Relaxed structures from a DFT study of the reaction O-H* + ZnEt2 → O-ZnEt* + C2H6 (first ligand exchange) on α-cristobalite SiO2(101) with 2.4 OSiMe3 and 2.4 OH per nm²

They can include metastable forms, forms that only their symmetry keeps from distorting, and reference structures, such as a clean host or a free molecule. Many lattices were held, and may come from another functional. Learned potentials proposed many of the starting structures, and made any amorphous part.

A slab (16 C, 58 H, 64 O, 36 Si and 1 Zn atoms), relaxed in r2SCAN+rVV10 with the first 40 atoms held:
175
Lattice="12.8567 0 0 -2.0524 12.6918 0 0 0 25" pbc="T T F"
H 7.08 2.814 6
H 3.353 5.987 6
H -0.375 9.16 6
H 8.755 12.333 6
H 1.73 0.184 6.474
H 10.859 3.357 6.474
H 7.132 6.53 6.474
H 3.405 9.703 6.474
O 5.86 1.102 7.332
O 2.133 4.275 7.332
O 11.262 7.448 7.332
O 7.535 10.621 7.332
Si 6.589 2.542 7.355
Si 2.862 5.715 7.355
Si -0.866 8.888 7.355
Si 8.264 12.061 7.355
Si 2.254 0.295 7.843
O 9.267 0.518 7.774
Si 11.383 3.467 7.843
O 5.539 3.691 7.774
Si 7.656 6.64 7.843
O 1.812 6.864 7.774
Si 3.929 9.813 7.843
O 10.941 10.037 7.774
O 0 2.816 7.898
O 9.129 5.989 7.898
O 5.402 9.162 7.898
O 1.675 12.335 7.898
Si 5.232 0.017 8.345
O 2.383 1.84 8.29
Si 1.505 3.19 8.345
O 11.512 5.013 8.29
Si 10.634 6.363 8.345
O 7.785 8.186 8.29
Si 6.907 9.536 8.345
O 4.058 11.358 8.29
O 7.806 2.577 8.414
O 4.078 5.75 8.414
O 0.351 8.923 8.414
O 9.481 12.096 8.414
Si 9.103 1.721 8.84
Si 5.377 4.893 8.842
Si 1.648 8.07 8.834
O 10.411 2.671 8.869
O 6.684 5.844 8.868
O 2.958 9.015 8.868
Si 10.779 11.235 8.855
O -0.773 12.191 8.868
O 5.273 0.627 9.842
O 10.682 6.992 9.833
O 6.972 10.16 9.836
O 1.507 3.791 9.862
O 8.883 1.123 10.32
O 5.166 4.296 10.324
O 1.409 7.477 10.309
O 10.591 10.645 10.35
O 5.892 8.211 11.203
O 2.091 11.408 11.236
Si 4.823 0.181 11.328
O 0.475 1.895 11.337
O 9.647 5.056 11.253
Si 10.269 6.548 11.328
Si 6.512 9.699 11.311
Si 1.127 3.375 11.382
O 3.642 6.921 11.593
O 11.077 0.578 11.699
O 7.384 3.781 11.672
Si 2.152 7.519 11.737
Si 9.571 1.151 11.778
Si 5.874 4.333 11.775
O -0.122 10.089 11.826
Si -1.629 10.672 11.84
O 3.731 1.222 11.897
O 9.15 7.565 11.898
O 5.379 10.713 11.854
O 0.034 4.378 12.041
Si 5.101 7.227 12.219
O 6.096 0.21 12.32
Si 12.538 0.884 12.319
O 2.43 3.43 12.336
Si 8.86 4.067 12.269
O 11.555 6.611 12.298
O 2.237 9.025 12.325
O 7.751 9.747 12.34
Si 1.392 10.406 12.306
O 9.647 2.657 12.374
O 5.918 5.842 12.368
O -1.559 12.185 12.423
O 1.313 6.594 12.742
O 8.7 0.209 12.75
O 5.032 3.385 12.764
O 10.321 9.765 12.819
Si 5.296 12.01 12.819
Si 3.669 2.522 12.855
Si -0.062 5.759 12.89
Si 8.986 8.85 12.874
O 4.997 7.861 13.706
O 12.436 1.497 13.83
O 8.826 4.681 13.768
H 4.614 8.74 13.813
O 1.475 11.006 13.809
H 11.975 2.342 13.92
H 8.445 5.557 13.892
H 0.882 11.72 14.067
H -0.004 8.612 14.288
O 5.107 11.512 14.335
O 3.48 2.054 14.38
O 8.699 8.323 14.355
O -0.259 5.509 14.469
H 7.717 1.876 14.738
H 11.235 8.255 14.892
H 5.993 1.564 14.97
H 4.24 5.033 15.101
H 2.456 6.931 15.141
C -0.563 8.264 15.161
H -1.553 11.422 15.213
H 1.569 0.124 15.259
H 9.885 2.325 15.287
H 1.221 3.925 15.343
C 6.98 1.448 15.426
H 6.211 9.577 15.535
H 7.737 12.342 15.463
H 5.554 3.975 15.628
H 11.044 3.565 15.698
Si 0.054 6.6 15.708
C 4.53 4.289 15.85
Si 5.298 12.347 15.768
Si 3.393 2.812 15.862
H 7.458 5.825 15.942
Si 8.231 8.176 15.939
H -0.42 9.013 15.946
C -0.939 12.034 15.882
H 1.049 2.298 15.999
H 9.222 5.883 16.036
H 5.778 7.933 15.99
C 10.536 2.676 16.1
C 1.605 3.237 16.098
C 1.879 6.746 16.052
C 6.479 8.746 16.19
H 7.013 2.048 16.34
H -0.129 11.392 16.254
C 7.072 12.173 16.319
C 8.305 6.371 16.372
Zn 11.832 1.276 16.459
H 2.294 5.866 16.544
H 9.589 10.157 16.537
H 3.09 11.62 16.57
H 2.038 7.603 16.718
H 7.299 11.193 16.738
H 4.532 4.787 16.825
H 8.881 3.785 17.015
C 9.403 9.176 16.983
C 4.111 11.56 16.959
C -1.768 12.645 17.017
H 9.359 0.233 17.079
H 3.329 0.668 17.09
H 1.396 3.647 17.09
H 10.96 5.982 17.136
H 10.369 8.682 17.106
H 4.356 10.502 17.086
H 4.942 1.385 17.201
C 3.875 1.61 17.193
C -0.81 5.98 17.232
H 6.342 9.07 17.227
C 9.676 3.087 17.299
H -0.503 4.957 17.465
H 8.243 6.245 17.459
H 10.598 11.849 17.589
H 0.95 0.455 17.733
H 9.188 2.23 17.776
H 4.128 12.033 17.945
H 8.982 9.34 17.981
H 10.274 3.576 18.076
H -0.548 6.611 18.088
H 3.616 2.033 18.169

A slab (16 C, 58 H, 64 O, 36 Si and 1 Zn atoms), relaxed in r2SCAN+rVV10 with the first 40 atoms held:
175
Lattice="12.8567 0 0 -2.0524 12.6918 0 0 0 25" pbc="T T F"
H 7.08 2.814 6
H 3.353 5.987 6
H -0.375 9.16 6
H 8.755 12.333 6
H 1.73 0.184 6.474
H 10.859 3.357 6.474
H 7.132 6.53 6.474
H 3.405 9.703 6.474
O 5.86 1.102 7.332
O 2.133 4.275 7.332
O 11.262 7.448 7.332
O 7.535 10.621 7.332
Si 6.589 2.542 7.355
Si 2.862 5.715 7.355
Si -0.866 8.888 7.355
Si 8.264 12.061 7.355
Si 2.254 0.295 7.843
O 9.267 0.518 7.774
Si 11.383 3.467 7.843
O 5.539 3.691 7.774
Si 7.656 6.64 7.843
O 1.812 6.864 7.774
Si 3.929 9.813 7.843
O 10.941 10.037 7.774
O 0 2.816 7.898
O 9.129 5.989 7.898
O 5.402 9.162 7.898
O 1.675 12.335 7.898
Si 5.232 0.017 8.345
O 2.383 1.84 8.29
Si 1.505 3.19 8.345
O 11.512 5.013 8.29
Si 10.634 6.363 8.345
O 7.785 8.186 8.29
Si 6.907 9.536 8.345
O 4.058 11.358 8.29
O 7.806 2.577 8.414
O 4.078 5.75 8.414
O 0.351 8.923 8.414
O 9.481 12.096 8.414
Si 9.105 1.721 8.842
Si 5.375 4.893 8.841
Si 1.648 8.071 8.834
O 10.41 2.673 8.867
O 6.683 5.843 8.868
O 2.958 9.016 8.867
Si 10.778 11.235 8.854
O -0.772 12.188 8.867
O 5.257 0.638 9.842
O 10.691 6.983 9.839
O 6.961 10.154 9.841
O 1.525 3.79 9.859
O 8.9 1.12 10.322
O 5.151 4.296 10.321
O 1.415 7.486 10.314
O 10.587 10.623 10.339
O 9.709 5.006 11.241
O 5.96 8.158 11.203
O 2.153 11.366 11.219
Si 4.866 0.147 11.329
O 0.552 1.847 11.309
Si 10.315 6.503 11.333
Si 6.553 9.656 11.32
Si 1.166 3.336 11.376
O 7.404 3.796 11.601
O 3.67 6.942 11.565
O 11.129 0.602 11.667
Si 2.17 7.507 11.735
Si 9.616 1.134 11.77
Si 5.886 4.307 11.756
O -0.092 10.071 11.759
Si -1.603 10.648 11.814
O 9.188 7.492 11.941
O 5.413 10.628 11.928
O 3.765 1.127 11.995
O 0.083 4.338 12.042
Si 8.868 4.046 12.242
Si 5.125 7.205 12.213
O 6.173 0.177 12.274
Si 12.587 0.887 12.332
O 2.492 3.394 12.307
O 11.607 6.566 12.295
O 7.817 9.707 12.318
Si 1.407 10.391 12.281
O 9.602 2.623 12.407
O 5.901 5.8 12.392
O 2.23 9 12.367
O -1.54 12.149 12.406
O 8.781 0.131 12.72
O 5.09 3.309 12.738
O 1.364 6.546 12.731
O 10.38 9.711 12.803
Si 5.354 11.979 12.818
Si 3.704 2.488 12.868
Si -0.011 5.709 12.89
Si 9.04 8.81 12.875
O 8.777 4.708 13.723
O 5.019 7.853 13.696
O 12.485 1.556 13.772
H 8.428 5.604 13.78
H 4.628 8.731 13.78
O 1.434 11.037 13.773
H 1.114 11.941 13.866
H -0.07 8.583 14.155
O 3.498 2.096 14.422
O 8.742 8.321 14.371
O 5.143 11.58 14.364
O -0.185 5.497 14.481
H 7.956 1.94 14.609
H 6.221 1.733 14.866
H 4.209 5.156 14.865
H 11.232 8.249 14.91
H 2.49 7.122 15.056
C -0.549 8.27 15.087
C 7.205 1.582 15.321
H 5.598 4.174 15.34
H 7.868 12.404 15.311
Zn 12.589 0.902 15.427
H 1.196 3.803 15.449
H 6.276 9.606 15.54
H 10.388 2.114 15.586
H 10.023 3.813 15.636
C 4.586 4.471 15.631
Si 0.127 6.642 15.663
Si 5.45 12.479 15.733
Si 3.518 2.961 15.848
H -0.336 9.044 15.829
H 7.493 5.801 15.915
Si 8.263 8.159 15.947
H 11.651 3.295 16.014
C 1.949 6.876 15.973
H 5.803 7.973 15.988
C 10.595 3.034 16.145
H 9.25 5.871 16.079
H -1.02 10.989 16.139
H 7.273 2.225 16.204
C 6.522 8.768 16.195
C 7.243 12.259 16.202
C 1.752 3.35 16.274
H 2.431 6.011 16.428
C 8.316 6.351 16.382
H 1.251 2.419 16.566
H 4.655 5.033 16.569
H 9.635 10.116 16.585
H 7.455 11.267 16.604
H 0.119 12.225 16.633
H 2.071 7.722 16.661
H 3.273 11.849 16.701
C -0.811 11.724 16.92
H 9.595 0.304 16.952
C 9.446 9.128 17.012
C 4.313 11.798 17.035
C 0.084 0.021 17.086
H 5.239 1.66 17.107
H 1.689 4.014 17.141
H 11.075 6.008 17.13
H 10.411 8.628 17.12
C 4.186 1.91 17.228
C -0.697 6.078 17.234
H 6.388 9.093 17.232
H 4.551 10.746 17.217
H 3.627 0.977 17.343
H 9.979 12.196 17.411
H 8.213 6.228 17.466
C 10.217 2.899 17.611
H -0.331 5.099 17.554
H 9.159 2.649 17.729
H -0.609 11.168 17.844
H 0.309 0.765 17.858
H -0.484 6.792 18.037
H 9.029 9.273 18.014
H 4.393 12.334 17.985
H 10.798 2.116 18.11
H 4.081 2.467 18.167
H 10.393 3.831 18.154

A slab (16 C, 58 H, 64 O, 36 Si and 1 Zn atoms), relaxed in r2SCAN+rVV10 with the first 40 atoms held:
175
Lattice="12.8567 0 0 -2.0524 12.6918 0 0 0 25" pbc="T T F"
H 7.08 2.814 6
H 3.353 5.987 6
H -0.375 9.16 6
H 8.755 12.333 6
H 1.73 0.184 6.474
H 10.859 3.357 6.474
H 7.132 6.53 6.474
H 3.405 9.703 6.474
O 5.86 1.102 7.332
O 2.133 4.275 7.332
O 11.262 7.448 7.332
O 7.535 10.621 7.332
Si 6.589 2.542 7.355
Si 2.862 5.715 7.355
Si -0.866 8.888 7.355
Si 8.264 12.061 7.355
Si 2.254 0.295 7.843
O 9.267 0.518 7.774
Si 11.383 3.467 7.843
O 5.539 3.691 7.774
Si 7.656 6.64 7.843
O 1.812 6.864 7.774
Si 3.929 9.813 7.843
O 10.941 10.037 7.774
O 0 2.816 7.898
O 9.129 5.989 7.898
O 5.402 9.162 7.898
O 1.675 12.335 7.898
Si 5.232 0.017 8.345
O 2.383 1.84 8.29
Si 1.505 3.19 8.345
O 11.512 5.013 8.29
Si 10.634 6.363 8.345
O 7.785 8.186 8.29
Si 6.907 9.536 8.345
O 4.058 11.358 8.29
O 7.806 2.577 8.414
O 4.078 5.75 8.414
O 0.351 8.923 8.414
O 9.481 12.096 8.414
Si 9.103 1.722 8.839
Si 5.377 4.894 8.841
Si 1.648 8.07 8.832
O 10.411 2.671 8.868
O 6.684 5.845 8.866
O 2.958 9.016 8.867
Si 10.78 11.235 8.855
O -0.774 12.193 8.868
O 5.253 0.621 9.848
O 10.685 6.991 9.834
O 6.979 10.176 9.826
O 1.508 3.789 9.861
O 8.881 1.127 10.32
O 5.175 4.295 10.322
O 1.408 7.469 10.302
O 10.607 10.635 10.349
O 5.933 8.196 11.163
O 9.719 5.025 11.263
Si 10.313 6.528 11.334
Si 6.541 9.686 11.299
O 2.138 11.4 11.296
Si 4.857 0.179 11.354
O 0.552 1.874 11.368
Si 1.172 3.368 11.39
O 3.675 6.921 11.532
O 11.113 0.614 11.645
O 7.423 3.808 11.633
Si 2.183 7.504 11.713
Si 9.593 1.141 11.766
Si 5.907 4.339 11.761
O -0.097 10.091 11.832
Si -1.61 10.654 11.838
O 9.185 7.516 11.937
O 5.406 10.679 11.871
O 3.78 1.211 11.969
O 0.069 4.347 12.067
Si 5.123 7.229 12.179
O 6.173 0.218 12.291
Si 12.562 0.872 12.309
O 2.498 3.45 12.308
Si 8.888 4.06 12.266
O 11.619 6.602 12.277
O 2.262 9.004 12.31
O 7.796 9.725 12.305
Si 1.416 10.387 12.336
O 9.642 2.635 12.397
O 5.938 5.846 12.357
O -1.565 12.164 12.429
O 8.771 0.156 12.737
O 1.375 6.557 12.723
O 5.096 3.379 12.76
O 10.352 9.73 12.814
Si 5.343 11.993 12.815
Si 3.717 2.545 12.877
Si -0.01 5.743 12.887
Si 9.011 8.827 12.877
O 4.998 7.885 13.654
H 4.605 8.761 13.743
O 12.417 1.465 13.831
O 8.836 4.678 13.764
O 1.491 10.957 13.846
H 8.481 5.567 13.877
H 11.856 2.245 13.952
H -0.167 8.58 14.175
H 0.725 11.379 14.263
O 5.134 11.509 14.33
O 3.505 2.171 14.425
O 8.69 8.335 14.363
O -0.202 5.525 14.473
H 7.745 1.785 14.652
H 6.002 1.658 14.909
H 11.141 8.18 14.91
H 4.291 5.197 14.97
H 2.42 7.243 15.03
H -1.211 11.334 15.045
C -0.645 8.258 15.106
H 1.949 0.016 15.232
H 10.031 2.247 15.207
C 6.976 1.461 15.363
H 11.264 3.508 15.386
H 1.25 3.953 15.442
H 5.649 4.167 15.434
H 6.158 9.507 15.612
C 4.64 4.48 15.719
Si 0.094 6.656 15.682
H -0.487 9.053 15.839
C -0.853 12.091 15.757
Si 5.156 12.35 15.773
C 10.601 2.829 15.941
Si 3.521 2.997 15.873
H 5.814 7.806 15.91
H 7.621 12.439 15.894
H 7.634 5.797 16.049
H 9.391 5.974 16.032
C 1.914 6.949 15.953
Si 8.247 8.195 15.955
Zn 12.622 0.672 16.12
H 7.082 2.098 16.246
C 6.46 8.638 16.2
C 1.765 3.441 16.257
H 2.851 11.65 16.253
H 9.873 3.48 16.441
H 2.442 6.092 16.371
C 8.465 6.405 16.423
H 1.212 2.522 16.475
H 9.475 10.285 16.501
C 6.818 12.147 16.58
H 4.708 5.01 16.676
H 2.017 7.78 16.661
H 0.638 10.822 16.776
C 3.805 11.579 16.785
C 11.374 1.94 16.916
H 4.025 10.515 16.926
H 7.01 11.129 16.918
C 9.356 9.3 16.966
C -0.249 11.43 16.999
H 3.676 0.859 17.087
H 10.352 8.869 17.086
C 4.084 1.861 17.233
H 1.7 4.062 17.155
C -0.684 6.018 17.245
H 11.083 6.071 17.226
H 5.167 1.773 17.319
H 6.28 8.86 17.257
H -0.409 4.975 17.424
H 8.937 0.114 17.451
H 8.479 6.293 17.513
H -0.975 10.773 17.488
H 10.677 1.388 17.553
H 11.956 2.568 17.604
H 0.055 12.166 17.75
H 3.687 12.036 17.771
H 8.937 9.453 17.966
H -0.336 6.607 18.101
H 3.7 2.234 18.189

A slab (16 C, 58 H, 64 O, 36 Si and 1 Zn atoms), relaxed in r2SCAN+rVV10 with the first 40 atoms held:
175
Lattice="12.8567 0 0 -2.0524 12.6918 0 0 0 25" pbc="T T F"
H 7.08 2.814 6
H 3.353 5.987 6
H -0.375 9.16 6
H 8.755 12.333 6
H 1.73 0.184 6.474
H 10.859 3.357 6.474
H 7.132 6.53 6.474
H 3.405 9.703 6.474
O 5.86 1.102 7.332
O 2.133 4.275 7.332
O 11.262 7.448 7.332
O 7.535 10.621 7.332
Si 6.589 2.542 7.355
Si 2.862 5.715 7.355
Si -0.866 8.888 7.355
Si 8.264 12.061 7.355
Si 2.254 0.295 7.843
O 9.267 0.518 7.774
Si 11.383 3.467 7.843
O 5.539 3.691 7.774
Si 7.656 6.64 7.843
O 1.812 6.864 7.774
Si 3.929 9.813 7.843
O 10.941 10.037 7.774
O 0 2.816 7.898
O 9.129 5.989 7.898
O 5.402 9.162 7.898
O 1.675 12.335 7.898
Si 5.232 0.017 8.345
O 2.383 1.84 8.29
Si 1.505 3.19 8.345
O 11.512 5.013 8.29
Si 10.634 6.363 8.345
O 7.785 8.186 8.29
Si 6.907 9.536 8.345
O 4.058 11.358 8.29
O 7.806 2.577 8.414
O 4.078 5.75 8.414
O 0.351 8.923 8.414
O 9.481 12.096 8.414
Si 9.103 1.721 8.838
Si 5.377 4.893 8.841
Si 1.648 8.069 8.834
O 10.41 2.67 8.868
O 6.683 5.844 8.866
O 2.957 9.015 8.867
Si 10.78 11.235 8.858
O -0.773 12.192 8.866
O 5.254 0.633 9.841
O 10.671 6.996 9.834
O 6.968 10.159 9.836
O 1.518 3.802 9.857
O 8.884 1.109 10.312
O 5.174 4.285 10.318
O 1.413 7.462 10.305
O 10.612 10.649 10.358
O 9.744 4.997 11.234
O 5.97 8.151 11.178
O 2.181 11.354 11.231
Si 4.882 0.14 11.336
O 0.581 1.838 11.29
Si 10.333 6.502 11.334
Si 6.563 9.648 11.313
Si 1.199 3.332 11.375
O 3.691 6.913 11.522
O 11.134 0.591 11.611
O 7.439 3.792 11.603
Si 9.613 1.111 11.749
Si 2.193 7.477 11.714
Si 5.917 4.299 11.751
O -0.077 10.112 11.812
Si -1.598 10.653 11.846
O 5.425 10.617 11.924
O 3.787 1.124 12.001
O 9.217 7.463 12.001
O 0.1 4.281 12.107
Si 8.908 4.032 12.235
O 11.665 6.56 12.238
Si 5.138 7.192 12.186
O 6.207 0.182 12.254
Si 12.583 0.874 12.268
O 2.531 3.387 12.285
O 2.252 8.972 12.328
O 7.833 9.687 12.299
Si 1.446 10.375 12.299
O 9.655 2.605 12.375
O 5.928 5.796 12.375
O -1.568 12.158 12.463
O 8.803 0.11 12.715
O 5.126 3.301 12.731
O 1.407 6.503 12.719
O 10.383 9.7 12.808
Si 5.365 11.966 12.818
Si 3.74 2.483 12.876
Si 0.014 5.704 12.89
Si 9.041 8.802 12.906
O 12.448 1.573 13.743
H 12.086 2.47 13.748
O 8.867 4.648 13.73
O 5.009 7.844 13.663
H 4.635 8.729 13.748
O 1.557 10.966 13.801
H 8.507 5.533 13.85
H 0.968 11.67 14.091
H -0.101 8.615 14.226
O 3.523 2.124 14.427
O 8.718 8.368 14.41
O 5.134 11.554 14.351
O -0.216 5.51 14.471
H 7.907 1.835 14.581
H 4.023 5.206 14.803
H 6.172 1.756 14.904
H 11.155 8.227 14.857
H 1.759 0.146 15.078
C -0.642 8.268 15.112
H 2.4 7.122 15.184
C 7.159 1.543 15.325
H 5.458 4.297 15.293
H 10.418 11.423 15.368
H 9.931 2.577 15.459
H 1.121 3.782 15.452
H 6.212 9.599 15.533
C 4.437 4.564 15.586
H 7.273 5.768 15.618
H 7.734 12.109 15.578
Si 0.018 6.636 15.697
Si 3.461 2.998 15.848
H 11.35 3.514 15.839
Si 5.304 12.433 15.76
Si 8.142 8.07 15.941
H -0.517 9.035 15.883
H -0.015 11.292 15.918
H 8.996 5.698 16.027
H 5.675 7.975 15.953
C -0.537 12.255 15.976
Zn 11.836 1.05 16.063
C 1.825 6.856 16.076
C 10.809 12.092 16.149
H 7.314 2.192 16.193
C 10.749 2.661 16.187
C 1.664 3.254 16.24
C 8.062 6.233 16.218
C 6.421 8.741 16.174
H 1.194 2.273 16.373
C 7.026 12.147 16.415
H 4.498 5.159 16.503
H 2.279 5.969 16.519
H 3.012 11.863 16.457
H 1.954 0.106 16.818
H 1.933 7.678 16.792
C 4.006 11.766 16.905
H 10.906 5.902 17.028
H 9.344 9.93 17.041
H 7.125 11.215 16.973
H 9.38 0.276 17.073
H 10.309 8.456 17.11
H 4.188 10.7 17.076
H 10.612 11.585 17.101
H 5.304 1.98 17.187
H 1.531 3.806 17.175
C -0.878 6.019 17.201
C 9.292 8.848 17.174
H 6.289 9.056 17.215
H 3.823 1.029 17.329
C 4.217 2.044 17.253
H 7.795 6.061 17.267
H -0.494 5.048 17.525
C 10.172 2.98 17.569
H 9.556 3.888 17.568
H 9.535 2.173 17.949
H 3.997 12.27 17.876
H -0.748 6.724 18.029
H 3.971 2.561 18.187
H 8.921 8.649 18.186
H 10.959 3.13 18.316

A slab (16 C, 58 H, 64 O, 36 Si and 1 Zn atoms), relaxed in r2SCAN+rVV10 with the first 40 atoms held:
175
Lattice="12.8567 0 0 -2.0524 12.6918 0 0 0 25" pbc="T T F"
H 7.08 2.814 6
H 3.353 5.987 6
H -0.375 9.16 6
H 8.755 12.333 6
H 1.73 0.184 6.474
H 10.859 3.357 6.474
H 7.132 6.53 6.474
H 3.405 9.703 6.474
O 5.86 1.102 7.332
O 2.133 4.275 7.332
O 11.262 7.448 7.332
O 7.535 10.621 7.332
Si 6.589 2.542 7.355
Si 2.862 5.715 7.355
Si -0.866 8.888 7.355
Si 8.264 12.061 7.355
Si 2.254 0.295 7.843
O 9.267 0.518 7.774
Si 11.383 3.467 7.843
O 5.539 3.691 7.774
Si 7.656 6.64 7.843
O 1.812 6.864 7.774
Si 3.929 9.813 7.843
O 10.941 10.037 7.774
O 0 2.816 7.898
O 9.129 5.989 7.898
O 5.402 9.162 7.898
O 1.675 12.335 7.898
Si 5.232 0.017 8.345
O 2.383 1.84 8.29
Si 1.505 3.19 8.345
O 11.512 5.013 8.29
Si 10.634 6.363 8.345
O 7.785 8.186 8.29
Si 6.907 9.536 8.345
O 4.058 11.358 8.29
O 7.806 2.577 8.414
O 4.078 5.75 8.414
O 0.351 8.923 8.414
O 9.481 12.096 8.414
Si 9.103 1.721 8.843
Si 5.375 4.893 8.841
Si 1.648 8.07 8.832
O 10.411 2.671 8.867
O 6.683 5.843 8.866
O 2.957 9.016 8.867
Si 10.779 11.235 8.852
O -0.774 12.191 8.868
O 10.692 6.985 9.835
O 6.968 10.173 9.829
O 5.268 0.611 9.853
O 1.519 3.811 9.854
O 8.892 1.127 10.327
O 5.159 4.293 10.32
O 1.404 7.467 10.301
O 10.596 10.628 10.341
O 5.966 8.179 11.179
O 0.566 1.858 11.273
O 9.726 5.013 11.261
Si 10.332 6.511 11.334
Si 6.56 9.675 11.308
O 2.176 11.362 11.277
Si 4.88 0.147 11.356
Si 1.188 3.35 11.373
O 3.687 6.925 11.501
O 7.416 3.804 11.597
O 11.122 0.63 11.663
Si 2.189 7.485 11.705
Si 9.596 1.142 11.778
Si 5.898 4.32 11.755
O -0.087 10.085 11.786
Si -1.599 10.648 11.819
O 9.214 7.503 11.946
O 5.428 10.651 11.916
O 3.789 1.162 11.974
O 0.084 4.299 12.098
Si 5.127 7.216 12.176
O 6.187 0.188 12.306
Si 12.6 0.879 12.258
O 2.508 3.401 12.298
Si 8.871 4.058 12.254
O 11.645 6.57 12.267
O 2.249 8.977 12.326
O 7.834 9.722 12.289
Si 1.419 10.37 12.314
O 9.623 2.635 12.412
O 5.921 5.823 12.368
O -1.548 12.161 12.399
O 8.785 0.144 12.744
O 5.105 3.339 12.748
O 1.403 6.508 12.705
O 10.381 9.726 12.812
Si 5.362 11.976 12.848
Si 3.727 2.5 12.875
Si 0.011 5.714 12.893
Si 9.039 8.821 12.874
O 4.974 7.872 13.648
O 8.78 4.694 13.743
H 4.609 8.762 13.723
O 12.554 1.518 13.765
H 8.439 5.591 13.83
O 1.471 10.965 13.813
H 12.062 2.342 13.89
H -0.142 8.577 14.117
H 0.695 11.37 14.229
O 3.517 2.126 14.424
O 8.709 8.336 14.358
O 5.162 11.506 14.369
O -0.186 5.533 14.484
H 7.985 1.674 14.884
H 6.219 1.757 14.873
H 10.716 3.135 14.903
H 4.182 5.179 14.883
H 11.188 8.229 14.916
H 2.49 7.196 15.019
H -1.167 11.251 15.03
C -0.59 8.286 15.072
H 1.861 0.026 15.248
H 1.149 3.853 15.376
H 5.547 4.193 15.413
C 7.084 1.432 15.46
C 4.527 4.499 15.667
Si 0.133 6.686 15.668
H 6.145 9.41 15.722
C -0.931 12.062 15.736
H 5.881 7.669 15.82
H -0.389 9.093 15.783
Si 4.96 12.295 15.829
Zn 12.38 0.479 15.893
H 9.935 0.99 15.863
Si 3.453 2.985 15.851
C 1.957 6.932 15.935
H 2.495 12.053 15.911
C 10.772 2.969 15.986
H 9.54 6.008 15.966
Si 8.289 8.165 15.953
H 7.804 5.737 16.092
C 1.66 3.329 16.186
C 6.483 8.493 16.208
H 1.155 2.366 16.335
H 11.655 3.502 16.347
C 10.78 1.484 16.356
H 7.126 2.036 16.371
H 9.891 3.49 16.383
H 2.44 6.055 16.369
C 8.621 6.391 16.416
H 3.334 10.588 16.419
H 9.412 10.319 16.462
H 7.27 11.632 16.523
C 3.34 11.682 16.493
H 4.57 5.068 16.601
H 2.085 7.761 16.642
C 9.342 9.338 16.946
H 0.553 10.928 16.907
C -0.38 11.49 17.044
C 6.312 11.807 17.018
H 1.53 3.905 17.106
H 10.361 8.959 17.062
H 11.169 5.935 17.215
H 3.5 1.016 17.343
H 5.112 1.735 17.254
C 4.047 1.96 17.28
C -0.621 6.148 17.281
H 6.287 8.583 17.282
H 10.591 1.37 17.431
H 8.71 6.284 17.502
H -1.1 10.817 17.517
H 3.19 11.95 17.542
H 6.045 10.902 17.567
H -0.129 5.259 17.684
H 6.467 12.609 17.746
H -0.169 12.278 17.775
H 8.923 9.489 17.945
H -0.485 6.956 18.009
H 3.845 2.518 18.202
